DFT results

Calculations on the reaction Hf(NEtMe)4 → C12H31HfN4* + H* (by C-H scission; Hf(NEtMe)4 = tetrakis(ethylmethylamido)hafnium) at a full inhibitor layer of bis(dimethylamino)dimethylsilane (bound by SiMe2(NMe2)2 → SiC4H12N* + C2H6N*; 1.3 per nm²) on pristine W(110) (1.48 nm² cell) with r2SCAN+rVV10 (remark: an unconfirmed saddle) yield a reacting C···H separation at the transition state of 1.76 Å, a reacting H···W separation at the transition state of 2.10 Å and a reacting C···W separation at the transition state of 3.08 Å. Calculations on the reaction Ru(tmm)(CO)3 → C7H5O3Ru* + H* (by C-H scission; Ru(tmm)(CO)3 = tricarbonyl(trimethylenemethane)ruthenium) at a full inhibitor layer of pentanenitrile (bound by BuCN → C5H8N* + ½ H2; 2.5 per nm²), less one molecule per cell, on pristine Ru(0001) (1.57 nm² cell) with r2SCAN+rVV10 yield a reacting C···H separation at the transition state of 1.67 Å, a reacting H···Ru separation at the transition state of 1.62 Å and a reacting C···Ru separation at the transition state of 2.12 Å. Calculations on the reaction Mo(C6H6)2 → C12H11Mo* + H* (by C-H scission) at a full inhibitor layer of butanethiol (bound by BuSH → C4H9S* + ½ H2; 5.9 per nm²), less one molecule per cell, on pristine Mo(110) (1.54 nm² cell) with r2SCAN+rVV10 (remark: a spectator ligand has slipped on or left its metal) yield a reacting C···H separation at the transition state of 1.42 Å, a reacting H···Mo separation at the transition state of 2.87 Å and a reacting C···Mo separation at the transition state of 2.61 Å.